an O vacancy with added N near the interface of amorphous HfO2 on amorphous InGaZn4O7 (1.0 Å into the amorphous HfO2 from interface 1) was studied in HSE06 (remark: one site in one model; a metastable level; a nearby site is lower; a lower state of another sort isn't counted; includes a wider rearrangement of the stack; this method missed its lab check), where its transition level above valence band of amorphous InGaZn4O7 (+4/+3) equals 1.40 eV.
interstitial Ga near the interface of amorphous Al2O3 on amorphous InGaZn4O7 (1.0 Å into the amorphous InGaZn4O7 from interface 1, bonded to 5 O at charge +3, bonded to 3 O + 1 Zn at charge +1) was studied in r2SCAN (remark: one site in one model; a metastable level in HSE06; includes a wider rearrangement of the stack; the defect moves or rebonds away from this site; the same calculation in HSE06 missed its lab check), where its transition level above valence band of amorphous InGaZn4O7 (+2/+1) equals 1.25 eV.